PbPtO₄ (Cmmm, no. 65); HSE06; calculated band gap: 0.00 eV